Calculated properties

DFT-r2SCAN predicts that FeB (space group Cmcm) (at 300 K) has a frequency at 50% cumulative lattice thermal conductivity of 151 1/cm and a frequency at 90% cumulative lattice thermal conductivity of 212 1/cm.
r2SCAN+U gives FeTiF6 (space group P-1) (at 300 K) a frequency at 50% cumulative lattice thermal conductivity of 65 1/cm and a frequency at 90% cumulative lattice thermal conductivity of 456 1/cm.
DFT-r2SCAN predicts that Ag2ScAlO4 (space group P-3m1) (at 300 K) has a frequency at 50% cumulative lattice thermal conductivity of 104 1/cm and a frequency at 90% cumulative lattice thermal conductivity of 290 1/cm.
DFT-r2SCAN predicts that BaBiO2I (space group Cmcm) (at 300 K) has a frequency at 50% cumulative lattice thermal conductivity of 42 1/cm and a frequency at 90% cumulative lattice thermal conductivity of 300 1/cm.
DFT-r2SCAN predicts that Zn2GaTaN4 (space group #31) (temperature: 600 K) has a frequency at 50% cumulative lattice thermal conductivity of 64 1/cm and a frequency at 90% cumulative lattice thermal conductivity of 146 1/cm.
DFT-r2SCAN predicts that B1 SrO (temperature: 300 K) has a frequency at 50% cumulative lattice thermal conductivity of 51 1/cm and a frequency at 90% cumulative lattice thermal conductivity of 158 1/cm.
r2SCAN+rVV10 predicts that Nb4SiTe4 (space group #55) (temperature: 300 K) has a frequency at 50% cumulative lattice thermal conductivity of 43 1/cm and a frequency at 90% cumulative lattice thermal conductivity of 135 1/cm.
DFT-r2SCAN gives CsCl-type VRu (temperature: 600 K) a frequency at 50% cumulative lattice thermal conductivity of 119 1/cm and a frequency at 90% cumulative lattice thermal conductivity of 225 1/cm.
r2SCAN+rVV10 gives MgHg2Te3 (space group #9) (temperature: 300 K) a frequency at 50% cumulative lattice thermal conductivity of 14 1/cm and a frequency at 90% cumulative lattice thermal conductivity of 65 1/cm.
DFT-r2SCAN gives Gd5As2O10I (space group #12) (temperature: 300 K) a frequency at 50% cumulative lattice thermal conductivity of 49 1/cm and a frequency at 90% cumulative lattice thermal conductivity of 319 1/cm.
r2SCAN+U predicts that Zn2NiSeO6 (space group #15) (temperature: 300 K) has a frequency at 50% cumulative lattice thermal conductivity of 57 1/cm and a frequency at 90% cumulative lattice thermal conductivity of 118 1/cm.
r2SCAN+U predicts that CaCrP2O7 (space group P-1) (at 600 K) has a frequency at 50% cumulative lattice thermal conductivity of 75 1/cm and a frequency at 90% cumulative lattice thermal conductivity of 279 1/cm.
DFT-r2SCAN gives NiSi (space group #59) (temperature: 300 K) a frequency at 50% cumulative lattice thermal conductivity of 102 1/cm and a frequency at 90% cumulative lattice thermal conductivity of 192 1/cm.
DFT-r2SCAN gives Ca2Nb2O7 (space group #2) (temperature: 300 K) a frequency at 50% cumulative lattice thermal conductivity of 53 1/cm and a frequency at 90% cumulative lattice thermal conductivity of 231 1/cm.
DFT-r2SCAN gives Ba2SnO2Se2 (space group #139) (temperature: 300 K) a frequency at 50% cumulative lattice thermal conductivity of 42 1/cm and a frequency at 90% cumulative lattice thermal conductivity of 120 1/cm.
DFT-r2SCAN gives CaLa2S2F4 (space group #139) (temperature: 300 K) a frequency at 50% cumulative lattice thermal conductivity of 67 1/cm and a frequency at 90% cumulative lattice thermal conductivity of 191 1/cm.
DFT-r2SCAN predicts that Sr3MgSi2O8 (space group #15) (temperature: 300 K) has a frequency at 50% cumulative lattice thermal conductivity of 75 1/cm and a frequency at 90% cumulative lattice thermal conductivity of 275 1/cm.
DFT-r2SCAN predicts that InAlMoO6 (space group #102) (temperature: 600 K) has a frequency at 50% cumulative lattice thermal conductivity of 81 1/cm and a frequency at 90% cumulative lattice thermal conductivity of 227 1/cm.
DFT-r2SCAN gives ZrNb3O6 (space group #148) (temperature: 600 K) a frequency at 50% cumulative lattice thermal conductivity of 56 1/cm and a frequency at 90% cumulative lattice thermal conductivity of 122 1/cm.
DFT-r2SCAN gives GaP (space group #136) (temperature: 600 K) a frequency at 50% cumulative lattice thermal conductivity of 57 1/cm and a frequency at 90% cumulative lattice thermal conductivity of 123 1/cm.
DFT-r2SCAN predicts that LiHgPS4 (space group #82) (temperature: 300 K) has a frequency at 50% cumulative lattice thermal conductivity of 20 1/cm and a frequency at 90% cumulative lattice thermal conductivity of 113 1/cm.
DFT-r2SCAN gives LiEuPS4 (space group #142) (temperature: 300 K) a frequency at 50% cumulative lattice thermal conductivity of 24 1/cm and a frequency at 90% cumulative lattice thermal conductivity of 63 1/cm.
DFT-r2SCAN gives MgZnHfO4 (space group #74) (temperature: 300 K) a frequency at 50% cumulative lattice thermal conductivity of 57 1/cm and a frequency at 90% cumulative lattice thermal conductivity of 149 1/cm.
r2SCAN+rVV10 predicts that LuSBr (space group #59) (temperature: 600 K) has a frequency at 50% cumulative lattice thermal conductivity of 43 1/cm and a frequency at 90% cumulative lattice thermal conductivity of 131 1/cm.
DFT-r2SCAN gives alpha-Nd2S3 (temperature: 600 K) a frequency at 50% cumulative lattice thermal conductivity of 49 1/cm and a frequency at 90% cumulative lattice thermal conductivity of 127 1/cm.
DFT-r2SCAN gives Ca2RuH6 (space group #225) (temperature: 300 K) a frequency at 50% cumulative lattice thermal conductivity of 107 1/cm and a frequency at 90% cumulative lattice thermal conductivity of 181 1/cm.
DFT-r2SCAN predicts that YP5 (space group P21/m) (at 300 K) has a frequency at 50% cumulative lattice thermal conductivity of 70 1/cm and a frequency at 90% cumulative lattice thermal conductivity of 153 1/cm.
r2SCAN+rVV10 predicts that Pt2S3 (space group #166) (temperature: 600 K) has a frequency at 50% cumulative lattice thermal conductivity of 87 1/cm and a frequency at 90% cumulative lattice thermal conductivity of 130 1/cm.
DFT-r2SCAN gives Nb5B6 (space group Cmmm) (at 300 K) a frequency at 50% cumulative lattice thermal conductivity of 163 1/cm and a frequency at 90% cumulative lattice thermal conductivity of 211 1/cm.
DFT-r2SCAN predicts that CaLuO(BO3) (space group Pnma) (at 600 K) has a frequency at 50% cumulative lattice thermal conductivity of 55 1/cm and a frequency at 90% cumulative lattice thermal conductivity of 312 1/cm.
DFT-r2SCAN gives SrCa3O4 (space group Pm-3m) (at 300 K) a frequency at 50% cumulative lattice thermal conductivity of 68 1/cm and a frequency at 90% cumulative lattice thermal conductivity of 203 1/cm.
DFT-r2SCAN gives SrMg2CrN4 (space group #31) (temperature: 600 K) a frequency at 50% cumulative lattice thermal conductivity of 59 1/cm and a frequency at 90% cumulative lattice thermal conductivity of 241 1/cm.